Relaxed structures from a DFT study of Mn on Ga's site in Ga3AlAs4 (P-43m)

They can include metastable forms and reference structures, such as a clean host or a free molecule. Learned potentials proposed many of the starting structures, and made any amorphous part.

A periodic cell (Al6As24Ga17Mn, charge +4), relaxed in r2SCAN:
48
Lattice="-5.6712 -5.6712 5.6712 -5.6712 5.6712 5.6712 -5.6712 0 -11.3425" pbc="T T T"
As -6.973 1.545 -7.194
Ga -8.467 -2.771 -5.716
Al -11.308 -0.007 -5.67
Al -5.603 -0.012 -5.661
Ga -8.534 2.897 -5.635
As -7.062 -1.408 -4.263
As -9.907 1.394 -4.26
As -12.749 4.236 -4.251
As -10.046 -4.111 -4.13
As -12.671 -1.494 -4.137
Ga -8.47 -0.005 -2.87
Mn -11.347 -2.824 -2.828
Ga -2.825 -0.009 -2.838
Ga -11.326 2.823 -2.849
Ga -5.679 2.824 -2.808
As -10.018 -1.487 -1.515
As -7.069 -4.223 -1.441
As -4.243 -1.41 -1.425
As -12.767 1.413 -1.416
As -7.09 1.398 -1.408
As -9.926 4.234 -1.421
Ga -8.472 -2.859 0.006
Al -11.377 -0.005 0
Al -5.661 -0.006 -0.003
Al -0.062 0.002 -0.008
Ga -8.49 2.816 0.01
As -9.925 -4.214 1.417
As -12.756 -1.402 1.437
As -7.08 -1.406 1.401
As -9.896 1.385 1.399
As -7.089 4.254 1.418
As -4.259 1.443 1.451
Ga -5.659 -2.841 2.799
Ga -8.508 -0.04 2.839
Ga -2.849 -0.04 2.776
Ga -11.291 2.819 2.811
Ga -14.155 -0.027 2.903
Ga -5.716 2.818 2.86
As -7.08 -4.207 4.247
As -4.261 -1.409 4.242
As -9.932 -1.413 4.268
As -7.113 1.385 4.272
As -4.284 4.27 4.274
Ga -8.544 -2.867 5.652
Al -11.353 -0.007 5.667
Ga -8.524 2.819 5.657
As -9.92 1.399 7.076
Ga -8.546 0 8.546

A periodic cell (Al6As24Ga17Mn, charge +4, atomic moments summing to 3.7 μB), relaxed in r2SCAN:
48
Lattice="-5.6712 -5.6712 5.6712 -5.6712 5.6712 5.6712 -5.6712 0 -11.3425" pbc="T T T"
As -7.107 1.435 -7.103
Ga -8.491 -2.813 -5.688
Al -11.306 -0.002 -5.662
Al -5.629 0.012 -5.686
Ga -8.521 2.863 -5.658
As -7.072 -1.402 -4.27
As -9.923 1.437 -4.255
As -9.927 -4.214 -4.224
As -12.765 -1.442 -4.24
Ga -8.487 0.011 -2.895
Mn -11.351 -2.822 -2.817
Ga -14.178 0.006 -2.787
Ga -2.827 -0.01 -2.845
Ga -11.342 2.846 -2.837
Ga -5.672 2.835 -2.835
As -15.611 -1.386 -1.397
As -9.908 -1.435 -1.431
As -4.252 -1.421 -1.411
As -12.755 1.435 -1.412
As -7.097 1.413 -1.42
As -9.921 4.253 -1.412
Ga -8.484 -2.881 0.002
Al -11.368 -0.005 -0.011
Al -5.678 -0.012 -0.016
Al -0.04 0.02 0.017
Ga -8.5 2.827 -0.02
As -9.927 -4.243 1.433
As -12.767 -1.396 1.428
As -7.095 -1.424 1.418
As -1.424 -1.416 1.416
As -9.912 1.398 1.407
As -4.281 1.421 1.423
As -7.094 4.248 1.426
Ga -5.652 -2.852 2.82
Ga -8.488 -0.02 2.832
Ga -2.843 -0.014 2.791
Ga -11.318 2.82 2.814
Ga -14.178 -0.004 2.874
Ga -5.677 2.83 2.853
As -7.101 -4.241 4.241
As -9.926 -1.415 4.259
As -4.255 -1.407 4.253
As -12.734 1.42 4.258
As -7.097 1.401 4.268
Ga -8.521 -2.877 5.662
Al -11.327 -0.011 5.678
Ga -8.489 2.825 5.67
As -9.905 1.409 7.097

A periodic cell (Al6As24Ga17Mn, charge +2, atomic moments summing to 2.5 μB), relaxed in r2SCAN:
48
Lattice="-5.6712 -5.6712 5.6712 -5.6712 5.6712 5.6712 -5.6712 0 -11.3425" pbc="T T T"
As -7.102 1.431 -7.097
Ga -8.49 -2.789 -5.693
Al -11.314 0.004 -5.674
Al -5.627 0.01 -5.673
Ga -8.522 2.878 -5.65
As -7.076 -1.405 -4.263
As -9.924 1.423 -4.256
As -9.926 -4.223 -4.23
As -12.759 -1.446 -4.241
Ga -8.487 0.017 -2.875
Mn -11.349 -2.833 -2.819
Ga -14.187 0.015 -2.798
Ga -2.832 -0.016 -2.839
Ga -11.343 2.845 -2.835
Ga -5.667 2.837 -2.824
As -15.606 -1.399 -1.402
As -9.919 -1.439 -1.426
As -4.246 -1.42 -1.416
As -12.76 1.427 -1.409
As -7.091 1.41 -1.421
As -9.921 4.245 -1.411
Ga -8.479 -2.881 0.024
Al -11.37 0.004 0.006
Al -5.673 -0.011 -0.011
Al -0.044 0.014 0.005
Ga -8.493 2.824 0.003
As -9.921 -4.249 1.433
As -12.762 -1.406 1.432
As -7.09 -1.413 1.41
As -9.912 1.401 1.405
As -4.274 1.422 1.417
As -7.085 4.25 1.415
Ga -5.664 -2.843 2.817
Ga -8.499 -0.007 2.832
Ga -2.841 -0.008 2.785
Ga -11.321 2.832 2.824
Ga -5.684 2.838 2.846
Ga -14.173 -0.002 2.886
As -7.087 -4.247 4.237
As -4.257 -1.41 4.244
As -9.916 -1.408 4.255
As -12.735 1.422 4.253
As -7.088 1.401 4.262
Ga -8.531 -2.878 5.644
Al -11.336 -0.011 5.679
Ga -8.511 2.82 5.66
As -9.912 1.405 7.086
As -7.091 4.244 7.082

A periodic cell (Al6As24Ga17Mn, atomic moments summing to 3.8 μB), relaxed in r2SCAN:
48
Lattice="-5.6712 -5.6712 5.6712 -5.6712 5.6712 5.6712 -5.6712 0 -11.3425" pbc="T T T"
As -7.077 -1.391 -9.919
Ga -8.499 0.037 -8.509
As -9.894 -1.414 -7.089
As -7.127 1.475 -7.047
Ga -8.446 -2.847 -5.719
Al -11.346 -0.038 -5.664
Al -5.661 0.04 -5.674
Ga -8.566 2.829 -5.625
As -9.886 -4.197 -4.29
As -7.068 -1.414 -4.274
As -9.952 1.385 -4.225
Mn -11.34 -2.848 -2.833
Ga -8.51 -0.044 -2.834
Ga -2.83 -0.007 -2.836
Ga -11.34 2.845 -2.835
Ga -5.696 2.831 -2.846
As -9.892 -1.479 -1.371
As -4.246 -1.417 -1.409
As -12.729 1.386 -1.447
As -7.103 1.404 -1.422
As -9.93 4.28 -1.425
Ga -8.454 -2.839 0.047
Al -11.336 -0.034 -0.004
Al -5.674 0 0.001
Ga -8.514 2.844 -0.016
As -9.912 -4.245 1.432
As -12.785 -1.415 1.419
As -7.061 -1.409 1.446
As -9.923 1.413 1.402
As -4.267 1.425 1.409
As -7.09 4.251 1.41
Ga -5.642 -2.837 2.843
Ga -14.179 0.035 2.833
Ga -8.506 0.01 2.836
Ga -11.327 2.84 2.832
Ga -5.681 2.838 2.841
As -7.094 -4.242 4.241
As -9.95 -1.41 4.226
As -12.742 1.425 4.261
As -7.085 1.411 4.27
As -4.273 4.258 4.272
Ga -8.553 -2.837 5.623
Al -5.674 -5.63 5.673
Al -11.336 0.001 5.671
Ga -8.494 2.844 5.685
As -7.123 -1.48 7.053
As -9.907 1.407 7.093
Ga -8.503 -0.041 8.501

A periodic cell (Al6As24Ga17Mn, charge -2, atomic moments summing to 4 μB), relaxed in r2SCAN:
48
Lattice="-5.6712 -5.6712 5.6712 -5.6712 5.6712 5.6712 -5.6712 0 -11.3425" pbc="T T T"
Ga -8.495 -0.009 -8.464
As -9.93 -1.429 -7.069
As -7.08 1.398 -7.064
Ga -8.508 -2.884 -5.665
Al -5.693 -0.017 -5.66
Ga -8.505 2.79 -5.679
As -9.936 -4.266 -4.269
As -4.25 1.409 -4.263
As -12.751 4.253 -4.255
As -7.094 -1.439 -4.244
As -9.93 1.408 -4.244
Mn -11.344 -2.826 -2.827
Ga -5.68 -2.835 -2.819
Ga -8.505 -0.006 -2.804
Ga -2.835 0.009 -2.835
Ga -11.341 2.82 -2.835
As -9.911 -1.404 -1.39
As -4.261 -1.397 -1.414
As -12.752 1.406 -1.426
As -7.072 1.438 -1.413
As -9.927 4.255 -1.419
Ga -8.501 -2.813 -0.004
Al -16.985 -0.014 -0.009
Al -11.317 0.004 -0.002
Al -5.665 0.014 0.011
Ga -8.507 2.853 -0.001
As -12.747 -1.429 1.397
As -7.077 -1.4 1.43
As -9.925 1.433 1.426
As -4.235 1.406 1.421
As -7.081 4.272 1.419
Ga -11.333 -2.826 2.817
Ga -14.185 -0.007 2.787
Ga -8.506 0.01 2.835
Ga -5.659 2.833 2.819
Ga -5.675 -2.825 2.854
As -9.933 -1.401 4.246
As -12.772 1.404 4.249
As -7.084 1.431 4.246
As -4.245 4.234 4.242
As -7.085 -4.263 4.26
Ga -8.503 -2.814 5.673
Al -11.348 0.012 5.663
Al -5.69 0.003 5.672
Ga -8.503 2.853 5.67
As -7.092 -1.407 7.063
As -9.939 1.438 7.083
Ga -8.504 -0.006 8.47

A periodic cell (Al6As24Ga17Mn, charge -4, atomic moments summing to 3 μB), relaxed in r2SCAN:
48
Lattice="-5.6712 -5.6712 5.6712 -5.6712 5.6712 5.6712 -5.6712 0 -11.3425" pbc="T T T"
As -7.074 -1.4 -9.913
Ga -8.506 -0.012 -8.46
As -9.93 -1.437 -7.058
As -7.106 1.383 -7.05
Ga -8.483 -2.885 -5.68
Al -5.702 -0.017 -5.659
Ga -8.513 2.792 -5.68
As -9.927 -4.244 -4.275
As -4.256 1.405 -4.262
As -7.1 -1.436 -4.24
As -9.934 1.395 -4.237
Mn -11.374 -2.863 -2.828
Ga -5.685 -2.833 -2.814
Ga -8.502 -0.012 -2.8
Ga -2.832 0.01 -2.834
Ga -11.328 2.824 -2.832
As -15.586 -1.424 -1.422
As -9.932 -1.42 -1.418
As -4.266 -1.399 -1.398
As -12.738 1.389 -1.443
As -7.071 1.45 -1.405
As -9.929 4.273 -1.412
Ga -8.515 -2.808 -0.015
Al -16.979 0.001 0.002
Al -11.313 -0.008 -0.017
Al -5.677 0.02 0.015
Ga -8.503 2.862 0
As -12.749 -1.432 1.389
As -7.088 -1.409 1.429
As -9.938 1.44 1.424
As -4.236 1.407 1.421
As -7.076 4.275 1.417
Ga -11.329 -2.823 2.818
Ga -5.678 -2.825 2.848
Ga -14.182 0.005 2.778
Ga -8.503 0.027 2.831
Ga -5.651 2.842 2.821
As -9.938 -1.401 4.247
As -7.072 1.435 4.25
As -7.092 -4.265 4.268
As -12.775 1.404 4.26
Ga -8.501 -2.812 5.664
Al -11.34 0.023 5.666
Al -5.68 -0.007 5.678
Ga -8.492 2.856 5.676
As -7.072 -1.434 7.048
As -9.938 1.436 7.09
Ga -8.475 -0.024 8.445

A periodic cell (Al6As24Ga17Mn, charge -4, atomic moments summing to 3.9 μB), relaxed in r2SCAN with forces of up to 0.11 eV/Å left:
48
Lattice="-5.6712 -5.6712 5.6712 -5.6712 5.6712 5.6712 -5.6712 0 -11.3425" pbc="T T T"
Ga -8.499 0.001 -8.466
As -9.929 -1.427 -7.066
As -7.091 1.41 -7.054
As -9.92 4.241 -7.087
Ga -8.494 -2.894 -5.675
Al -5.691 -0.007 -5.659
Ga -8.518 2.786 -5.672
As -9.938 -4.242 -4.269
As -7.086 -1.437 -4.254
As -4.251 1.411 -4.261
As -9.938 1.395 -4.236
As -12.746 4.258 -4.249
Mn -11.349 -2.857 -2.816
Ga -5.673 -2.828 -2.821
Ga -8.503 -0.022 -2.801
Ga -2.841 0 -2.833
Ga -11.341 2.802 -2.832
As -9.912 -1.429 -1.397
As -4.264 -1.389 -1.402
As -12.743 1.386 -1.435
As -7.075 1.442 -1.413
As -9.935 4.263 -1.422
Ga -8.489 -2.813 0
Al -16.988 -0.002 -0.004
Al -11.305 -0.008 -0.012
Al -5.667 0.02 0.01
Ga -8.51 2.863 -0.004
As -12.751 -1.425 1.389
As -7.072 -1.387 1.43
As -9.926 1.428 1.419
As -4.243 1.41 1.423
As -7.083 4.282 1.414
Ga -11.337 -2.819 2.816
Ga -14.185 0.006 2.783
Ga -8.505 0.012 2.836
Ga -5.663 2.844 2.824
Ga -5.674 -2.819 2.851
As -9.943 -1.391 4.244
As -12.762 1.402 4.248
As -7.086 -4.264 4.256
As -7.077 1.426 4.252
Ga -8.508 -2.811 5.664
Al -11.346 0.014 5.668
Al -5.694 -0.01 5.68
Ga -8.496 2.86 5.669
As -7.08 -1.435 7.069
As -9.937 1.444 7.08
Ga -8.501 -0.019 8.454

A periodic cell (Al6As24Ga17Mn, charge -3, atomic moments summing to 3.6 μB), relaxed in r2SCAN with forces of up to 0.11 eV/Å left:
48
Lattice="-5.6712 -5.6712 5.6712 -5.6712 5.6712 5.6712 -5.6712 0 -11.3425" pbc="T T T"
As -7.079 -1.408 -9.922
Ga -8.502 -0.009 -8.46
As -9.935 -1.427 -7.063
As -7.092 1.405 -7.065
As -9.918 4.245 -7.089
Ga -8.497 -2.884 -5.674
Al -5.696 -0.008 -5.666
Ga -8.512 2.795 -5.676
As -9.93 -4.247 -4.265
As -7.09 -1.432 -4.253
As -9.933 1.396 -4.237
Mn -11.347 -2.851 -2.818
Ga -5.68 -2.834 -2.824
Ga -8.505 -0.02 -2.803
Ga -2.838 0.012 -2.834
Ga -11.339 2.821 -2.836
As -9.912 -1.423 -1.401
As -4.262 -1.402 -1.41
As -12.743 1.39 -1.44
As -7.07 1.438 -1.411
As -9.93 4.265 -1.421
Ga -8.495 -2.818 -0.004
Al -16.983 -0.002 0.001
Al -11.309 -0.007 -0.019
Al -5.663 0.02 0.012
Ga -8.506 2.855 -0.006
As -9.923 -4.255 1.41
As -12.746 -1.425 1.388
As -7.075 -1.399 1.429
As -9.927 1.434 1.421
As -4.242 1.41 1.425
As -7.082 4.269 1.418
Ga -11.336 -2.826 2.82
Ga -14.183 -0.002 2.781
Ga -8.505 0.019 2.835
Ga -5.659 2.838 2.826
Ga -5.676 -2.825 2.85
As -9.936 -1.402 4.244
As -7.088 -4.258 4.259
As -12.764 1.405 4.25
As -7.08 1.432 4.252
Ga -8.506 -2.815 5.671
Al -11.348 0.015 5.665
Al -5.694 -0.011 5.688
Ga -8.501 2.854 5.673
As -7.084 -1.429 7.076
As -9.943 1.442 7.079
Ga -8.502 -0.016 8.459

A periodic cell (Al6As24Ga17Mn, charge -1, atomic moments summing to 4.4 μB), relaxed in r2SCAN:
48
Lattice="-5.6712 -5.6712 5.6712 -5.6712 5.6712 5.6712 -5.6712 0 -11.3425" pbc="T T T"
As -7.085 -1.411 -9.924
Ga -8.51 -0.016 -8.474
As -9.932 -1.435 -7.067
As -7.101 1.381 -7.07
Ga -8.502 -2.878 -5.664
Al -5.697 -0.013 -5.663
Ga -8.508 2.793 -5.679
As -9.911 -4.287 -4.27
As -4.251 1.411 -4.262
As -7.098 -1.43 -4.239
As -9.932 1.409 -4.243
Mn -11.339 -2.833 -2.831
Ga -5.681 -2.831 -2.819
Ga -8.505 0.002 -2.808
Ga -2.834 0.007 -2.836
Ga -11.34 2.834 -2.835
As -7.098 -4.26 -1.417
As -9.901 -1.391 -1.386
As -4.254 -1.408 -1.412
As -12.749 1.41 -1.428
As -7.07 1.435 -1.416
As -9.923 4.261 -1.418
Ga -8.504 -2.814 0.002
Al -16.985 -0.012 -0.006
Al -11.32 0.006 0.002
Al -5.667 0.01 0.008
Ga -8.507 2.844 -0.005
As -12.75 -1.435 1.396
As -7.081 -1.409 1.43
As -9.928 1.439 1.429
As -4.239 1.413 1.417
As -7.084 4.262 1.413
Ga -11.333 -2.83 2.82
Ga -14.171 -0.015 2.801
Ga -8.505 0.015 2.835
Ga -5.658 2.84 2.82
Ga -5.676 -2.831 2.851
As -9.93 -1.408 4.242
As -7.082 1.438 4.241
As -7.087 -4.26 4.262
Ga -8.504 -2.813 5.667
Al -11.343 0.01 5.666
Al -5.691 0.004 5.67
Ga -8.501 2.844 5.674
As -7.105 -1.395 7.06
As -9.937 1.435 7.088
Ga -8.504 0 8.478
As -9.912 -1.429 9.911

A periodic cell (Al6As24Ga17Mn, charge +1, atomic moments summing to 3.1 μB), relaxed in r2SCAN with forces of up to 0.18 eV/Å left:
48
Lattice="-5.6712 -5.6712 5.6712 -5.6712 5.6712 5.6712 -5.6712 0 -11.3425" pbc="T T T"
As -7.09 -1.396 -9.911
As -9.916 -1.422 -7.081
As -7.144 1.486 -7.082
As -9.953 4.272 -7.052
Ga -8.448 -2.831 -5.716
Al -5.642 0.042 -5.7
Al -11.363 -5.628 -5.642
Al -11.323 -0.028 -5.648
Ga -8.563 2.847 -5.628
As -9.865 -4.189 -4.251
As -7.062 -1.401 -4.293
As -12.783 -1.452 -4.212
As -9.943 1.408 -4.231
Ga -8.477 -0.006 -2.873
Mn -11.341 -2.879 -2.837
Ga -14.208 -0.002 -2.803
Ga -2.828 -0.01 -2.835
Ga -5.665 2.83 -2.835
Ga -11.341 2.852 -2.835
As -9.91 -1.452 -1.448
As -4.25 -1.424 -1.423
As -12.739 1.409 -1.441
As -7.096 1.413 -1.427
As -9.916 4.274 -1.432
Ga -8.469 -2.876 0.003
Al -11.361 -0.025 -0.019
Al -5.678 -0.007 -0.013
Ga -8.505 2.841 -0.009
As -9.911 -4.247 1.422
As -12.761 -1.426 1.415
As -7.092 -1.412 1.412
As -9.916 1.398 1.391
As -4.289 1.411 1.422
As -7.084 4.245 1.423
Ga -5.668 -2.834 2.832
Ga -14.146 0.006 2.842
Ga -8.507 -0.002 2.835
Ga -2.856 0.011 2.826
Ga -11.328 2.837 2.809
Ga -5.683 2.834 2.863
As -12.722 1.412 4.248
As -7.092 -4.241 4.252
As -9.922 -1.413 4.259
As -7.093 1.394 4.282
Ga -8.542 -2.874 5.666
Al -11.332 -0.005 5.685
Ga -8.501 2.842 5.677
As -9.915 1.418 7.095

A periodic cell (Al12As48Ga35Mn, atomic moments summing to 3.8 μB), relaxed in r2SCAN:
96
Lattice="5.6712 11.3425 5.6712 5.6712 5.6712 -11.3425 -5.6712 11.3425 -5.6712" pbc="T T T"
Ga 2.831 11.353 -14.179
Ga 0 14.188 -14.178
As 1.422 15.599 -12.76
As 4.252 18.429 -12.753
Ga 2.835 8.534 -11.348
Al 0.001 11.348 -11.349
Al 5.645 11.342 -11.332
Ga 2.836 14.178 -11.343
Al -0.002 17.004 -11.336
Al 5.671 17.009 -11.341
Ga 2.837 19.872 -11.336
Al 5.672 22.685 -11.336
As 4.237 9.928 -9.929
As 7.086 12.747 -9.924
As 1.403 12.771 -9.927
As -1.428 15.593 -9.916
As 4.255 15.592 -9.923
As 1.42 18.427 -9.929
As 4.261 21.27 -9.915
Mn 5.676 8.502 -8.512
Ga -2.835 11.348 -8.51
Ga 8.5 11.341 -8.479
Ga 2.839 11.355 -8.53
Ga -0.01 14.179 -8.504
Ga 5.674 14.165 -8.506
Ga 2.838 17.012 -8.503
Ga 8.506 17.014 -8.505
Ga 0.002 19.841 -8.505
Ga 5.672 19.85 -8.504
Ga 2.839 22.693 -8.506
As 4.251 7.047 -7.081
As 1.424 9.928 -7.108
As 7.094 9.927 -7.069
As -1.422 12.757 -7.076
As 4.257 12.753 -7.085
As 1.417 15.59 -7.092
As 7.089 15.591 -7.091
As 4.26 18.427 -7.086
As 9.923 18.431 -7.084
As 1.418 21.269 -7.093
As 7.081 21.274 -7.101
As 4.254 24.113 -7.086
Al 0.001 5.676 -5.668
Ga -2.835 8.511 -5.676
Ga 2.853 8.517 -5.687
Al 0.008 11.336 -5.674
Al 5.699 11.346 -5.673
Ga -2.853 14.174 -5.655
Ga 2.841 14.173 -5.67
Ga 8.511 14.174 -5.669
Al -0.006 16.991 -5.665
Al 5.676 17.007 -5.67
Ga 2.833 19.844 -5.673
As 1.429 7.091 -4.26
As -1.405 9.92 -4.262
As 4.267 9.929 -4.257
As -4.256 12.707 -4.263
As 1.419 12.755 -4.255
As 4.258 15.596 -4.252
As 9.92 15.6 -4.258
As 1.411 18.419 -4.266
As 7.088 18.436 -4.264
As 4.252 21.276 -4.264
As 7.084 12.77 -4.248
As -1.429 15.589 -4.236
Ga 2.833 5.67 -2.828
Ga 0.006 8.511 -2.841
Ga -2.826 11.338 -2.844
Ga 2.84 11.335 -2.834
Ga 0.003 14.17 -2.825
Ga 5.67 14.174 -2.829
Ga 2.836 17.013 -2.835
Ga 8.501 17.015 -2.835
Ga 0.006 19.84 -2.841
Ga 5.667 19.848 -2.843
As 1.4 4.256 -1.408
As -1.41 7.093 -1.423
As 4.256 7.079 -1.409
As 1.417 9.921 -1.414
As 4.252 12.753 -1.413
As 1.418 15.602 -1.416
As 7.076 15.599 -1.417
As -1.406 18.434 -1.415
As 4.258 18.43 -1.419
As 1.42 21.264 -1.436
Ga 2.835 8.496 0.007
Al 5.669 11.332 -0.001
Ga 2.837 14.177 0.002
Ga 8.5 14.181 -0.001
Al 0.007 22.672 -0.012
As 4.251 9.921 1.421
As 1.414 12.76 1.415
As 7.078 12.757 1.411
As 4.25 15.605 1.418
As 1.415 18.442 1.41
Ga 5.667 14.176 2.835

A periodic cell (Al12As48Ga35Mn, charge -1, atomic moments summing to 4.4 μB), relaxed in r2SCAN:
96
Lattice="5.6712 11.3425 5.6712 5.6712 5.6712 -11.3425 -5.6712 11.3425 -5.6712" pbc="T T T"
Ga 2.831 11.341 -14.174
Ga 0.002 14.181 -14.175
Ga 2.837 22.679 -14.145
As 1.414 15.609 -12.764
As 4.246 18.425 -12.758
Ga 2.843 8.527 -11.332
Al 5.644 11.329 -11.338
Ga 2.826 14.176 -11.35
Al -0.03 17.006 -11.342
Al 5.664 17.006 -11.346
Ga 2.83 19.875 -11.35
Al 5.674 22.68 -11.338
As 4.241 9.939 -9.94
As 7.084 12.741 -9.925
As 1.408 12.764 -9.934
As -1.425 15.586 -9.912
As 4.251 15.59 -9.926
As 1.411 18.431 -9.942
As 7.08 18.424 -9.925
As 4.259 21.267 -9.919
Ga 2.835 5.669 -8.473
Ga 0.009 8.498 -8.507
Mn 5.675 8.488 -8.509
Ga -2.823 11.338 -8.504
Ga 2.841 11.335 -8.537
Ga -0.003 14.167 -8.514
Ga 5.673 14.162 -8.506
Ga 2.83 17.016 -8.514
Ga 8.511 17.013 -8.499
Ga 5.672 19.852 -8.504
Ga 2.839 22.687 -8.506
As 4.236 7.061 -7.063
As 1.431 9.918 -7.095
As 7.101 9.945 -7.075
As 4.257 12.745 -7.088
As -1.395 12.751 -7.093
As 1.416 15.591 -7.097
As 7.09 15.59 -7.088
As 4.261 18.423 -7.089
As 9.928 18.424 -7.074
As 1.416 21.265 -7.095
As 7.083 21.263 -7.092
As 4.256 24.104 -7.083
Ga -2.827 8.503 -5.673
Ga 2.833 8.464 -5.673
Al -5.642 11.331 -5.671
Al 0.011 11.323 -5.679
Al 5.698 11.331 -5.671
Ga -2.835 14.137 -5.669
Ga 2.838 14.167 -5.678
Ga 8.52 14.178 -5.66
Al -0.006 16.991 -5.67
Al 5.679 17.006 -5.665
Ga 2.836 19.84 -5.676
Al 5.673 22.678 -5.673
As -1.4 9.914 -4.258
As 4.251 9.918 -4.267
As -4.235 12.729 -4.285
As 1.414 12.752 -4.258
As -1.43 15.59 -4.253
As 4.254 15.591 -4.254
As 1.413 18.419 -4.267
As 7.094 18.426 -4.257
As 4.256 21.261 -4.259
As 1.403 7.079 -4.24
As 7.085 12.768 -4.249
As 9.927 15.61 -4.246
Ga -2.836 11.339 -2.868
Ga 0 2.825 -2.822
Ga 2.825 5.656 -2.827
Ga -0.005 8.494 -2.833
Ga 5.667 8.497 -2.843
Ga 2.838 11.325 -2.839
Ga -0.008 14.167 -2.835
Ga 5.669 14.169 -2.825
Ga 2.837 17.008 -2.835
Ga 0.012 19.841 -2.84
As 1.414 4.245 -1.403
As -1.419 7.091 -1.418
As 4.255 7.079 -1.415
As 1.414 9.917 -1.417
As 4.25 12.748 -1.414
As 1.415 15.593 -1.418
As 7.072 15.587 -1.41
As -1.4 18.439 -1.413
As 4.261 18.421 -1.415
As 1.424 21.257 -1.434
Ga 2.83 8.489 0.008
Al 5.671 11.33 0.002
Ga 2.832 14.167 0.005
Ga 8.501 14.171 0.007
Al 5.668 17.001 0.013
As 4.252 9.92 1.418
As 7.083 12.749 1.419
As 4.247 15.588 1.425
As 1.417 18.434 1.413

A periodic cell (Al6As24Ga17Mn, charge +1, net moment 3 μB), relaxed in HSE06:
48
Lattice="-5.6712 -5.6712 5.6712 -5.6712 5.6712 5.6712 -5.6712 0 -11.3425" pbc="T T T"
As -7.087 -1.397 -9.912
As -9.922 -1.432 -7.082
As -7.168 1.443 -7.047
Al -11.353 -5.639 -5.652
Ga -8.453 -2.836 -5.709
Al -11.314 -0.012 -5.662
Al -5.644 0.031 -5.691
Ga -8.558 2.848 -5.635
As -9.847 -4.228 -4.285
As -7.063 -1.406 -4.284
As -9.942 1.416 -4.23
Ga -8.475 0.004 -2.874
Mn -11.337 -2.879 -2.838
Ga -2.828 -0.018 -2.833
Ga -11.34 2.853 -2.834
As -9.87 -1.392 -1.385
As -4.251 -1.425 -1.417
As -12.739 1.415 -1.443
As -7.09 1.418 -1.427
As -9.916 4.276 -1.434
Ga -8.471 -2.88 0.01
Al -11.37 -0.005 -0.001
Al -5.681 -0.011 -0.014
Ga -8.51 2.84 -0.013
As -9.909 -4.257 1.424
As -12.755 -1.435 1.417
As -7.093 -1.413 1.418
As -9.921 1.41 1.403
As -4.285 1.401 1.415
As -7.084 4.242 1.418
Ga -11.329 -2.844 2.832
Ga -5.677 -2.838 2.836
Ga -14.149 0.004 2.829
Ga -8.509 -0.001 2.835
Ga -2.855 0.005 2.83
Ga -11.334 2.839 2.826
Ga -5.676 2.833 2.847
As -7.092 -4.249 4.252
As -9.922 -1.416 4.255
As -12.728 1.404 4.252
As -7.089 1.402 4.271
As -4.28 4.265 4.277
Ga -8.537 -2.877 5.662
Al -11.332 -0.007 5.684
Ga -8.498 2.841 5.68
As -7.151 -1.398 7.076
As -9.921 1.425 7.095
Ga -8.541 0.011 8.538

A periodic cell (Al6As24Ga17Mn, net moment 4 μB), relaxed in HSE06:
48
Lattice="-5.6712 -5.6712 5.6712 -5.6712 5.6712 5.6712 -5.6712 0 -11.3425" pbc="T T T"
As -7.076 -1.39 -9.92
Ga -8.503 0.03 -8.507
As -9.903 -1.412 -7.081
As -7.149 1.459 -7.028
Al -11.333 -5.638 -5.668
Ga -8.441 -2.844 -5.722
Al -5.666 0.031 -5.675
Ga -8.571 2.838 -5.621
As -9.865 -4.213 -4.305
As -7.071 -1.413 -4.266
As -9.957 1.385 -4.228
As -4.244 1.415 -4.246
Ga -5.687 2.83 -2.852
Mn -11.34 -2.841 -2.833
Ga -8.509 -0.033 -2.832
Ga -2.831 -0.01 -2.835
Ga -11.34 2.845 -2.836
As -7.076 -4.248 -1.408
As -9.874 -1.456 -1.353
As -4.244 -1.421 -1.405
As -12.722 1.386 -1.445
As -7.094 1.408 -1.424
As -9.928 4.28 -1.427
Al -11.328 -0.025 0.002
Al -5.67 0.001 -0.002
Ga -8.516 2.839 -0.017
Ga -8.456 -2.84 0.052
As -12.774 -1.415 1.416
As -7.056 -1.408 1.442
As -9.922 1.417 1.413
As -4.262 1.422 1.405
As -7.092 4.248 1.408
Ga -14.173 0.031 2.828
Ga -8.507 0.001 2.835
Ga -11.331 2.839 2.839
Ga -5.678 2.834 2.833
Ga -5.65 -2.835 2.851
As -7.088 -4.255 4.247
As -9.956 -1.41 4.23
As -7.087 1.413 4.259
As -4.27 4.258 4.259
Ga -8.551 -2.84 5.617
Al -11.341 0.003 5.674
Al -5.685 -0.03 5.675
Ga -8.493 2.839 5.688
As -7.146 -1.46 7.037
As -9.919 1.414 7.096
Ga -8.504 -0.027 8.498

A periodic cell (Al6As24Ga17Mn, charge -1, net moment 5 μB), relaxed in HSE06:
48
Lattice="-5.6712 -5.6712 5.6712 -5.6712 5.6712 5.6712 -5.6712 0 -11.3425" pbc="T T T"
As -7.081 -1.409 -9.926
Ga -8.511 -0.019 -8.473
As -9.938 -1.432 -7.066
As -7.112 1.372 -7.058
Ga -8.501 -2.874 -5.669
Al -5.702 -0.015 -5.659
Ga -8.509 2.797 -5.675
As -9.899 -4.295 -4.283
As -4.247 1.407 -4.267
As -7.095 -1.436 -4.234
As -9.935 1.41 -4.245
Mn -11.341 -2.831 -2.833
Ga -5.68 -2.832 -2.81
Ga -8.501 0.005 -2.811
Ga -2.834 0.002 -2.836
Ga -11.341 2.832 -2.835
As -7.104 -4.26 -1.413
As -9.89 -1.378 -1.379
As -4.253 -1.41 -1.404
As -12.745 1.409 -1.426
As -7.066 1.435 -1.419
As -9.928 4.263 -1.416
Ga -8.502 -2.807 0.006
Al -16.979 -0.014 -0.01
Al -11.314 0.008 0.003
Al -5.667 0.012 0.009
Ga -8.511 2.839 -0.008
As -12.744 -1.433 1.396
As -7.074 -1.41 1.435
As -9.93 1.44 1.435
As -4.234 1.411 1.413
As -7.086 4.261 1.405
Ga -11.33 -2.833 2.814
Ga -14.171 -0.018 2.8
Ga -8.504 0.014 2.836
Ga -5.658 2.84 2.81
Ga -5.678 -2.834 2.858
As -9.935 -1.409 4.238
As -7.078 1.441 4.236
As -4.243 4.237 4.235
As -7.091 -4.265 4.266
Ga -8.507 -2.808 5.664
Al -11.344 0.011 5.663
Al -5.696 0.008 5.67
Ga -8.499 2.839 5.678
As -7.118 -1.38 7.051
As -9.943 1.434 7.09
Ga -8.508 0.005 8.481
